MoB2 (P6/mmm), on the lattice of VB2 by PET-MAD-S 1.6 (machine-learned potential) => elastic constant C$_{44}$ 259.3 GPa, Hill-averaged Poisson ratio 0.307, speed of sound (longitudinal, polycrystalline) 9.284 km/s, v$_t$ (polycrystal) 4.901 km/s, Debye temperature (elastic) 825.4 K [experiment: unstrained MoB2 (phase not stated): Debye temperature = 534 K (calorimetric, low-temperature heat capacity)]
ordered In$_{0.5}$Ga$_{0.5}$P (P$\bar{4}$m2, #115) by SevenNet-l3i5 (machine-learned potential) => elastic constant C$_{44}$ 42.77 GPa, Hill-averaged Poisson ratio 0.259, theoretical Vickers hardness (H$_v$, empirical model) 5.517 GPa, speed of sound (longitudinal, polycrystalline) 5.089 km/s, v$_t$ (polycrystal) 2.904 km/s, Debye temperature (elastic) 334.9 K
WSiC$_2$ (P3m1, #156) by PET-OMat-S (machine-learned potential) => elastic constant C$_{44}$ 37.01 GPa, Hill-averaged Poisson ratio 0.353, speed of sound (longitudinal, polycrystalline) 6.147 km/s, v$_t$ (polycrystal) 2.929 km/s, Debye temperature (elastic) 432.4 K
Al2NP (R3m) by MACE-MPA-0 (machine-learned potential) => elastic constant C$_{44}$ 54.94 GPa
BaPd$_2$Bi$_2$ (P4/mmm, #123) by PET-OMat-S (machine-learned potential) => elastic constant C$_{44}$ 17.43 GPa, Hill-averaged Poisson ratio 0.354, speed of sound (longitudinal, polycrystalline) 2.750 km/s, v$_t$ (polycrystal) 1.309 km/s, Debye temperature (elastic) 144.3 K
TaV$_2$Si$_3$C$_6$ (P3m1, #156) by PET-MAD-S 1.6 (machine-learned potential) => elastic constant C$_{44}$ 92.95 GPa, Hill-averaged Poisson ratio 0.267, speed of sound (longitudinal, polycrystalline) 8.243 km/s, v$_t$ (polycrystal) 4.650 km/s, Debye temperature (elastic) 685.7 K
ScGaAl2O6 (R3) by MACE-MPA-0+D3(BJ) (machine-learned potential) => elastic constant C$_{44}$ 97.82 GPa, Hill-averaged Poisson ratio 0.287, speed of sound (longitudinal, polycrystalline) 8.708 km/s, v$_t$ (polycrystal) 4.761 km/s, Debye temperature (elastic) 743.2 K
LiAu$_2$ (P$\bar{3}$m1, #164) by PET-OMat-S (machine-learned potential) => elastic constant C$_{44}$ 14.07 GPa, Hill-averaged Poisson ratio 0.409, speed of sound (longitudinal, polycrystalline) 2.884 km/s, v$_t$ (polycrystal) 1.134 km/s, Debye temperature (elastic) 150.3 K
Ni$_3$Pd (P$\bar{3}$m1, #164) by EAM (force field) => elastic constant C$_{44}$ 42.45 GPa
In3AsSb2 (I-4m2) by PBE+D3 (remark: doubtful) => elastic constant C$_{44}$ 26.80 GPa, Hill-averaged Poisson ratio 0.299, theoretical Vickers hardness (H$_v$, empirical model) 3.082 GPa, speed of sound (longitudinal, polycrystalline) 3.612 km/s, v$_t$ (polycrystal) 1.933 km/s, Debye temperature (elastic) 199.2 K
Rh (Fm-3m) by LDA => elastic constant C$_{44}$ 224.6 GPa, Hill-averaged Poisson ratio 0.256, speed of sound (longitudinal, polycrystalline) 6.627 km/s, v$_t$ (polycrystal) 3.794 km/s, Debye temperature (elastic) 530.3 K [experiment: C44 = 184 GPa (single crystal), Poisson's ratio = 0.26 (fcc), longitudinal speed of sound = 6190 m/s, transverse speed of sound = 3470 m/s, Debye temperature = 480 K (fcc)]
Ga$_6$AlN$_3$As$_4$ (R3m, #160) by PET-OMat-S (machine-learned potential) => elastic constant C$_{44}$ 37.36 GPa, Hill-averaged Poisson ratio 0.288, theoretical Vickers hardness (H$_v$, empirical model) 5.847 GPa, speed of sound (longitudinal, polycrystalline) 5.042 km/s, v$_t$ (polycrystal) 2.751 km/s, Debye temperature (elastic) 347.0 K